formula  symmetry  theory  E − E(Pbcn) [meV per atom]
magnesium niobate  P2_1/c  r2SCAN meta-GGA  80.73